Computed values

According to BLYP+D3, cinnabar-type HgO (+4.5% biaxial strain parallel to (11-20)) has an energy relative to the unstrained cell of 24.20 meV/atom and a mean in-plane stress, positive in tension of 5.239 GPa. At the PET-MAD-S 1.6 (machine-learned potential) level, Ba2H3Br (P-3m1) (+3% [11-20]/[1-100] shear strain) shows an energy relative to the unstrained cell of 1.400 meV/atom and a shear stress of 0.697 GPa.